Simulation summary

Calculations on the band of the rock of CH3 bonded to Si (mixed with the antisymmetric Si-C stretch of CH3 bonded to Si; the 3rd highest in wavenumber of 3 such; 2 modes per cell) at the reacting site after the step SiMe3Cl → SiMe3* + Cl* on adsorbate-free Si(100) with tilted dimers in a p(2×2) arrangement (cell area 1.2 nm²) with PBEsol (remark: not checked against measurements; the product may have lower forms; rough, from few k-points) yield an in-plane IR intensity per cell (x + y) of 22 km/mol.